{"compound": "half-Heusler MgPtSb", "space_group": "F-43m, no. 216", "method": "r2SCAN+rVV10", "formation energy [eV per atom]": -0.8}
{"compound": "Ba2ZnSe3", "space_group": "Pnma, no. 62", "method": "r2SCAN+rVV10", "formation energy [eV per atom]": -1.9}
{"compound": "La4Bi2O9", "space_group": "P1", "method": "DFT-r2SCAN", "formation energy [eV per atom]": -2.8}
{"compound": "Cu3BSe4", "space_group": "I-42m, no. 121", "method": "r2SCANh", "formation energy [eV per atom]": -0.2}
{"compound": "Sr6P3N", "space_group": "R-3", "method": "DFT-HSE06", "formation energy [eV per atom]": -1.0}
{"compound": "La2InSi2", "space_group": "Pbam, no. 55", "method": "r2SCAN+rVV10", "formation energy [eV per atom]": -0.8}
{"compound": "W31Pd", "space_group": "Fm-3m, no. 225", "method": "DFT-r2SCAN", "formation energy [eV per atom]": 0.0}
{"compound": "Sr3Sc4O9", "space_group": "R3, no. 146", "method": "DFT-HSE06", "formation energy [eV per atom]": -3.4}
{"compound": "RuRh", "space_group": "Pmma", "method": "DFT-r2SCAN", "formation energy [eV per atom]": 0.0}
{"compound": "Y2HfO5", "space_group": "Cmcm, no. 63", "method": "DFT-HSE06", "formation energy [eV per atom]": -3.7}
{"compound": "Hf4CN3", "space_group": "R-3m, no. 166", "method": "DFT-r2SCAN", "formation energy [eV per atom]": -1.8}
{"compound": "Ga4TiO8", "space_group": "C2/m, no. 12", "method": "DFT-r2SCAN", "formation energy [eV per atom]": -2.4}
{"compound": "Ti2SiC MAX phase", "method": "DFT-r2SCAN", "formation energy [eV per atom]": -0.9}
{"compound": "AgZn2O(BO3)", "space_group": "P21/c, no. 14", "method": "DFT-HSE06", "formation energy [eV per atom]": -1.5}
{"compound": "ordered TiGa1.5Al0.5", "space_group": "Cmmm, no. 65", "method": "DFT-r2SCAN", "formation energy [eV per atom]": -0.5}
{"compound": "ordered Hg0.5Cd0.5Se", "space_group": "P-4m2, no. 115", "method": "r2SCAN+rVV10", "formation energy [eV per atom]": -0.5}